Task: estimate the HSE result for CaY2O4 [Cmcm].
Answer: theoretical band gap Eg 4.7 eV

Task: estimate the r²SCAN+D3(BJ)-ATM result for a (0 1 0)-oriented surface of ZrO2 [C2/m] (11.8 Å thick film).
Answer: electron affinity 2.4 eV
As measured, ZrO2 (phase not stated) has an electron affinity of 2.5 eV.

Task: estimate the GGA-PBEsol result for the (110) surface of ZnGaBi [F-43m] (9.3 Å film).
Answer: specific surface energy 0.5 J/m2

Task: estimate the PET-OMat-S (machine-learned potential) result for a (1 0 0)-oriented surface of HfMoO4 [Cmmm] (6.7 Å thick film).
Answer: specific surface energy 1.0 J/m2

Task: estimate the r²SCAN+D3(BJ)-ATM result for a neutral O vacancy (site 1 of 2) in Cd2OS [Cm] (32-atom cell, chemical potentials of the pure elements).
Answer: defect formation energy 3.0 eV

Q: What does MS0 give for the (101) surface of W5Mo [P4/mmm] (12.0 Å film)?
A: The WF is 4.0 eV.

Task: estimate the BEEF-vdW result for Ba2Pt3 [Cmce].
Answer: density of states within about 0.2 eV of the Fermi energy 0.330 states/eV per atom

Q: What does SevenNet-0+D3(BJ) (machine-learned potential) give for a N substitutional on O in Ba2LaRuO6 [R-3] (sublattice concentration 1/18) (remark: not the ground state)?
A: The substitution energy E_sub is 3.7 eV.

Task: estimate the GGA-PBEsol result for WCu4Al3 [P4/mmm].
Answer: average volume per atom 13 Å³/atom

Q: What does r²SCAN+rVV10 give for a (1 0 0)-oriented surface of Sc5Co [C2/m] (10.1 Å thick film)?
A: The WF is 3.3 eV.

Q: What does r²SCAN+SOC give for a (1 1 0)-oriented surface of MgScPtAu [F-43m] (6.9 Å thick film)?
A: The specific surface energy is 1.2 J/m2.

Q: What does HSE give for the (010) surface of BaAuSbSe3 [P21/m] (6.1 Å film) (remark: doubtful: it includes the strain energy of another functional's geometry)?
A: The specific surface energy is 0.3 J/m2.

Task: estimate the GGA-PBEsol result for the (11-20) surface of CsScGeBr6 [P312] (3.5 Å film).
Answer: specific surface energy 0.1 J/m2

Q: What does BEEF-vdW give for the (100) surface of Y2Pt2Bi [P4/mbm] (7.9 Å film) (remark: doubtful: it includes the strain energy of another functional's geometry)?
A: The specific surface energy is 1.1 J/m2.

Task: estimate the HSE result for a (10-10)-oriented surface of YSc2Pd4In [R-3m] (4.0 Å thick film).
Answer: theoretical band gap Eg 0.0 eV

Q: What does r²SCAN give for a (1 1 0)-oriented surface of fcc Ru (4.0 Å thick film)?
A: The mean nearest-neighbour distance is 2.494 Å, the slab thickness d between the centres of the outermost atoms is 2.432 Å and the shortest interatomic contact is 2.432 Å.

Task: estimate the DFT-LDA result for the neutral H interstitial in Cu6ZnGa [P-6m2] (calculated in a cell of 24 atoms).
Answer: density of states within about 0.4 eV of the Fermi energy 0.279 states/eV per atom

Task: estimate the GGA-PBEsol result for a Nb substitutional on Cd in CdAs2 [I4122] (sublattice concentration 1/8).
Answer: net spin magnetic moment per cell 1.008 μ_B and maximum local spin moment 0.648 μ_B

Task: estimate the rMS-RPBEl result for Co2PdNi [P-6m2] (remark: doubtful: it includes the strain energy of another functional's geometry).
Answer: E_f 0.1 eV per atom

Q: What does sX-LDA give for a neutral Sr vacancy in Sr2AuZn4Al3 [P-4m2] (calculated in a cell of 40 atoms)?
A: The density of states within about 0.4 eV of the Fermi energy is 0.384 states/eV per atom.

Q: What does optB88-vdW give for Ta16V2N9 [Cm] (two widely spaced dopants)?
A: The density of states within about 0.4 eV of the Fermi energy is 0.425 states/eV per atom.

Q: What does r²SCAN give for a neutral Mo-on-Pt antisite (site 3 of 5) in MoFePt14 [P4/mmm] (32-atom cell) (remark: doubtful)?
A: The net spin magnetic moment per cell is 10.39 μ_B.

Q: What does GGA-PBEsol give for an Au substitutional on Y (site 4 of 4) in Ba3Y4O9 [R3] (dopant: Au, 25%) (remark: doubtful)?
A: The c-axis lattice parameter is 25.24 Å, the doped-site bond distance d_avg, averaged over the 6 nearest neighbours is 2.209 Å and the volume change per atom is -2.141 %.

Q: What does DFT-LDA give for Nb3Se12I [P4/mnc] (remark: doubtful: it includes the strain energy of another functional's geometry)?
A: The E_f is -0.6 eV per atom.

Task: estimate the GGA-PBEsol result for CoCu6Al [R-3m].
Answer: net magnetic moment μ 0.2 μB/atom

Task: estimate the OFR2 result for Nb6FePd [Pm-3].
Answer: density of states within about 0.4 eV of the Fermi energy 0.910 states/eV per atom

Q: What does AM05 give for a Nb substitutional on vanadium in Y2VO5 [C2/c] (sublattice concentration 1/4) (remark: doubtful: it includes the strain energy of another functional's geometry)?
A: The substitution energy E_sub is 0.4 eV.

Q: What does DFT-LDA give for TmS [Fm-3m] (remark: doubtful: the average over energy may be far from the value at the Fermi level itself, and can even change the other way)?
A: The density of states within about 0.2 eV of the Fermi energy is 7.119 states/eV per atom.

Task: estimate the PET-OMAD-S+D3(BJ) (machine-learned potential) result for InAl4GaTe3Se3 [Cm].
Answer: average volume per atom 26 Å³/atom

Task: estimate the HSE result for Ta2MoCrN4 [P-6m2].
Answer: theoretical band gap Eg 0.0 eV

Q: What does GGA-PBEsol give for Pb3Sn3Te5Se [C2/m]?
A: The density is 7.465 g/cm^3, the mean nearest-neighbour distance is 3.115 Å, the unit-cell parameter a is 44.41 Å, the lattice parameter b is 4.467 Å, the c-axis lattice parameter is 7.717 Å and the β (conventional cell) is 99.93 °.

Q: What does r²SCAN give for a (1 1 0)-oriented surface of Nb5Ru [P4/mmm] (6.8 Å thick film)?
A: The density of states within about 0.2 eV of the Fermi energy is 1.160 states/eV per atom.